Calculated properties

Compound & Case & Theory & Remark & Formation energy with the Fermi level at midgap [eV] & q minimizing the formation energy E_f(q) at EF = Eg/2 above the VBM [e] \\
\hline
aluminum antimonide (AlSb) & chromium in an interstitial position (Cr_i), using elemental reference phases for the atomic chemical potentials & r2SCAN+rVV10 with HSE06 band edges & a lower state may be missing; not checked against measurements & 1.64 & 1 \\